## Mg2TiFeRh4 (P4/mmm)
DFT (r2SCAN) results
interband imaginary permittivity ε″ at 0.5 eV: 19
interband imaginary permittivity ε″ at 0.75 eV: 40
interband imaginary permittivity ε″ at 1 eV: 52
interband imaginary permittivity ε″ at 1.25 eV: 36
interband imaginary permittivity ε″ at 1.5 eV: 30
interband imaginary permittivity ε″ at 2 eV: 25